SiO2-covered Si(001) (model #2), regular Si-Si bond with added H and OH (charge 0; 0.6 Å into the Si from the interface; nearest its centre are Si at 0.7 Å, O at 1.3 Å and O at 1.4 Å) in a stack by PBEsol on HSE06 geometries (remark: atoms' shifts narrowly missed their lab check; one small model of the interface) → initial-state contribution to the defect-induced O 1s binding-energy shift of an atom 5.6 Å from the defect's center 0.12 eV, initial-state contribution to the defect-induced Si 2p binding-energy shift of an atom 6.0 Å from the defect's center -0.36 eV
amorphous SiO2 with 4.1 OH per nm², reaction O-H* + RuCp2 → O-Ru(C5H5)* + CpH (RuCp2 = bis(cyclopentadienyl)ruthenium), 1.45 nm² cell, gas at 10 Pa by transition-state theory on ωB97M-V//r2SCAN+rVV10 (remark: r2SCAN+rVV10 missed its lab check on sticking probabilities; one patch of a glass that a learned potential made; the reference surface relaxed to a lower form; the slab has a lower form) → log10 of the reactive uptake coefficient at 250 °C -14.6
Re adatom on free-standing monovacancy graphene (one C atom missing), at the transition state for crossing the sheet by r2SCAN+rVV10 → perpendicular distance from the mid-plane of the sheet 0.32 Å, Bader charge on the Re atom 1.21 e, local magnetic moment on the Re atom from Hirshfeld partitioning 1.76 μB, total magnetization 3 μB, closest Re–C distance 1.82 Å, E_def of the sheet 3.20 eV
BaAl2Si2 in I4/mmm, relaxed using the r2SCAN functional by r2SCAN with spin–orbit coupling + Boltzmann transport with a constant mean free path (remark: the same calculation in r2SCAN missed its lab check) → apparent carrier density 1/(e·abs(⟨RH⟩)) at 295 K 0.683 ×10²² cm⁻³, Hall mobility at 295 K normalized to a 1 nm mean free path 2.31 cm² V⁻¹ s⁻¹
InGaZnO4 (amorphous), In atom (bonded to 5 O at 2.04 to 2.60 Å), quenched sample no. 7, free of defects by HSE06 on r2SCAN geometries (remark: such values missed their lab check, which had only other elements; a learned potential made the glass) → ¹¹⁵In NMR quadrupolar coupling parameter C_Q -308 MHz
(0001)-oriented β-Si3N4 with 6.0 NH2 and 6.0 NH surface species per nm², band of the scissor of NH2 bonded to Si (2 modes per cell) at the reacting site before the step N-H* + SiMe3Cl → N-SiMe3* + HCl, 1.5 nm² surface cell by r2SCAN+rVV10 (remark: not checked against measurements) → infrared intensity per cell for polarization perpendicular to the surface 61 km/mol
gas-phase reaction AsH2(SiH3) → AsH + SiH4 by CCSD(T)//PBE0-D3(BJ) (remark: not checked against measurements) → ΔH(298 K) of reaction 174.7 kJ mol⁻¹
Si(100)-(2×1) with one OH and one H on each dimer (OH all on the same side of the row) and adsorbed Si2Cl6, molecular adsorption, coverage 0.85 nm⁻² by r2SCAN+rVV10 (remark: not checked against measurements) → Ead (negative values indicate attraction to the surface) -0.62 eV
gas-phase ion-pair dissociation e⁻ + TaF5(AsH3) → TaF4(AsH3)⁺ + F⁻ + e⁻ by B2GP-PLYP-D3(BJ)//ωB97X-D3(BJ) (remark: not checked against measurements) → Eth (thermochemical, 0 K) 9.44 eV
aqueous conversion of [WO2(C6H4O2)(OH)(H2O)]⁻ (distorted octahedral, singlet, ligand bound by 2 phenolic O) to [WO2(C6H4O2)(OH)]⁻ (trigonal bipyramidal, singlet, ligand bound by 2 phenolic O), balanced by liquid water; ligand, in any protonation state: catecholate by ωB97M-V/SMD//B3LYP-D4 with no outer waters (remark: not checked against measurements) → ΔG°(25 °C) -2.8 kJ mol⁻¹
the gas-phase dissociation HfCl2(NH3)⁺ → HfCl(NH3) + Cl⁺ by ωB97M-V//ωB97X-D3(BJ) (remark: not checked against measurements) → D(0 K) 12.10 eV
H interstitial in amorphous In-Ga-Zn-O (In:Ga:Zn = 5:1:6), 162-atom cell, configuration 7, Fermi energy at the conduction band edge, ½H2 reference by HSE06 hybrid DFT (remark: a learned potential made the glass; not checked against measurements) → defect formation energy at the lowest-energy site, q = +1 -1.27 eV, lowest formation energy over sites at charge -1, considering only hydride configurations at -1 0.78 eV
unsupported (001) nanosheet comprising 6 cationic layers of orthorhombic Pca21-HfO2, ε_biaxial = -1.5%, bare slab, polar axis ∥ [001], +/− faces defined by as-cut P by LDA on r2SCAN+rVV10 geometries (remark: not checked against measurements; the film left that phase as it relaxed, and what it became depends on the search) → slab excess energy over the equally strained bulk, divided by the combined area of both faces 1.858 J m-2, energy above the unstrained bulk P21/c phase 541.1 meV per cation, E_vac at the face with positive polarisation charge referenced to E_vac at the face with negative polarisation charge 0.00 eV
TS for the abstraction RhCl(PF3)2 + CH3 → Rh(PF3)2 + CH3Cl in the gas phase, doublet PES by ωB97X-D3(BJ) → magnitude of ν_imag 640 cm^-1, bond length d_Rh–C of the additional bond between the two reacting species 2.39 Å, Rh-C Mayer bond order (extra bond between the reactants) 0.36, Σq_Hirshfeld (atoms of reactant 1) -0.12 e, net spin population on the first reactant fragment 0.79
Langmuir-Hinshelwood step O* + C5H5* → OH* + cyclo[CCHCHCHCH]* on the (10-11) facet of Ru by RPBE//rev-vdW-DF2 (remark: not checked against measurements) → ΔE_rxn (species adsorbed separately) 0.64 eV
a-In–Ga–Zn–O with cation ratio In:Ga:Zn = 1:4:1, O atom (bonded to 3 Ga; 3.26 Å from the defect) at an O vacancy holding one H (charge -1; as H on metal; the missing O was bonded to 3 Ga; nearest metals Ga at 1.5 Å, Ga at 1.6 Å, Ga at 2.1 Å, Ga at 2.7 Å and Ga at 3.4 Å) by r2SCAN meta-GGA (remark: such values missed their lab check; a learned potential made the glass; metals trap two of the electrons, and in HSE06 such forms are almost never as stable as charge +1) → electric quadrupole coupling constant C_Q of the O-17 nucleus 5.37 MHz, η (EFG) 0.50